DFT results

Calculations on HgPt3S4 (No. 10) with r2SCAN yield a net magnetic moment μ of 0.00 μB/atom.

Calculations on AlO6SbSr2 (No. 148) with r2SCAN yield a net magnetic moment μ of 0.00 μB/atom.

With r2SCAN, we obtain for LaPb2 (No. 141) a net magnetic moment μ of 0.00 μB/atom.

With r2SCAN+rVV10, we obtain for P2PoRa2S5 (No. 2) a net magnetic moment μ of 0.00 μB/atom.